DFT results

r²SCAN+U gives TiV3(PO4)6 (space group R3) a fully spin-polarised energy range at the top of the valence band of 1.04 eV and a width of the fully spin-polarized energy window above the CBM of 0.08 eV. r²SCAN+U gives Np(BF4)3 (space group No. 176) a fully spin-polarised energy range at the top of the valence band of 3.60 eV and a width of the fully spin-polarized energy window above the CBM of 0.88 eV.